DFT results

Compound	Space group	System	Method	Remark	log₁₀(N_vac/N_host) for a trapped He fraction of 0.5 at T = 100 °C	log₁₀(N_vac/N_host) for a trapped He fraction of 0.5 at T = 400 °C	log₁₀(N_vac/N_host) for a trapped He fraction of 0.5 at T = 800 °C
AlOs	No. 221	He trapped at a vacancy of Al	r2SCAN meta-GGA	not checked against measurements; the lone vacancy reconstructs, with one Os atom moved from its own site to a site of Al	-43.7	-24.2	-15.1